Computed values

compound & space group & theory & volume per atom [Å3/atom] \\
\hline
Y$_2$ZrO$_5$ & P$\bar{1}$ & DFT (LDA) & 12.9 \\
TaO$_2$(ClO$_2$) & C2 & r2SCAN+rVV10 & 14.7 \\
CaAl$_2$Se$_4$ & I422 & DFT-r2SCAN & 25.4 \\
SrLaAlO4 & I4mm & DFT-r2SCAN & 12.7 \\
K$_2$Ge$_2$Si$_2$O$_7$ & P$\bar{3}$m1 & DFT-r2SCAN & 14.8 \\
KBa4Nb3S12 & P-1 & r2SCAN+rVV10 & 31.0 \\
LaAlSi & P$\bar{6}$m2 & DFT-r2SCAN & 23.1 \\
CuSi$_2$I$_3$ & P$\bar{3}$m1 & HSE06+D3 & 28.3 \\
Y$_3$Sb$_5$O$_{12}$ & I$\bar{4}$3m & r2SCAN+rVV10 & 15.4 \\
NaTlPtS$_2$ & Cmc2$_1$ & DFT-PBE & 23.3 \\
Al5Sb3Te2 & P3m1 & r2SCAN+rVV10 & 30.0 \\
CaB$_3$C$_4$N & P$\bar{6}$m2 & DFT-HSE06 & 11.6 \\